DFT results

| compound | space group | case | method | remark | result |
|---|---|---|---|---|---|
| orthorhombic KO<sub>2</sub>Cl | Cmcm, No. 63 | P at the O position (P<sub>O</sub>), dopant: P, 6.25% | evGW0@r2SCAN | - | calculated gap between filled and empty levels 3.451 eV |
| monoclinic BiSb<sub>3</sub>Se<sub>6</sub> | Cm, No. 8 | Ge at the Sb position (Ge<sub>Sb</sub>) (site 3 of 3), 1 in every 9 substituted | rev-vdW-DF2 | - | calculated gap between filled and empty levels 0.000 eV |
| rhombohedral indium sesquioxide | - | P at the O position (P<sub>O</sub>), 1 in every 18 substituted | r2SCAN+D3(BJ) | - | calculated gap between filled and empty levels 0.165 eV |
| 1T-TiS2 | P-3m1 | Hf substituting for Ti, 1 in 9 | GFN1-xTB (tight binding) | doubtful: it relaxed to a cell whose proportions differ from the given one's by over 8% | calculated gap between filled and empty levels 0.000 eV |
| trigonal CdHg<sub>5</sub>S<sub>2</sub>Te<sub>4</sub> | P3m1, No. 156 | Se at the Te position (Se<sub>Te</sub>) (site 3 of 4), 1 in every 12 substituted | GGA-PBEsol | - | calculated gap between filled and empty levels 0.000 eV |
| rhombohedral sodium hexafluorobismuthate | R-3, no. 148 | V_{F} (q = 0), 32 atoms per supercell | DSH | - | calculated gap between filled and empty levels 5.080 eV; net spin moment of the cell 1 μB; largest spin moment on one atom 0.171 μB |
| cubic ZnO<sub>2</sub> (zinc dioxide) | Pa-3, No. 205 | In at the Zn position (In<sub>Zn</sub>), 1 in every 16 substituted | GGA-PBEsol | - | calculated gap between filled and empty levels 0.492 eV |
| triclinic ZrSn<sub>3</sub>Se<sub>8</sub> | P-1, No. 2 | - | optB86b-vdW | - | calculated gap between filled and empty levels 0.000 eV |
| monoclinic Ba<sub>2</sub>VO<sub>4</sub> | P2<sub>1</sub>/c, No. 14 | P at the O position (P<sub>O</sub>) (site 3 of 4), 1 in every 16 substituted | B3PW91 | - | calculated gap between filled and empty levels 2.248 eV; net spin moment of the cell 3 μB; largest spin moment on one atom 0.902 μB |
| rhombohedral Al<sub>6</sub>C<sub>3</sub>N<sub>2</sub> | R-3m, No. 166 | Ti at the Al position (Ti<sub>Al</sub>) (next to 1 N), 1 in every 24 substituted | TM | - | calculated gap between filled and empty levels 0.000 eV |
| rhombohedral Ga<sub>4</sub>BP<sub>5</sub> | R3m, No. 160 | neutral vacancy on the B sublattice (V<sub>B</sub>), supercell size: 40 atoms | HSE | - | calculated gap between filled and empty levels 0.000 eV; largest spin moment on one atom 0.145 μB |
| trigonal Sn<sub>2</sub>GeS<sub>2</sub>Se<sub>4</sub> | P3m1, No. 156 | Bi at the Sn position (Bi<sub>Sn</sub>) (next to 3 S and 3 Se), 1 in every 8 substituted | HSE06+D3(BJ) | - | calculated gap between filled and empty levels 0.000 eV |